Simulation summary

* Fe2SiO3Se [Cmcm, no. 63]: r2SCAN+rVV10 formation energy from the elements -1.73 eV atom⁻¹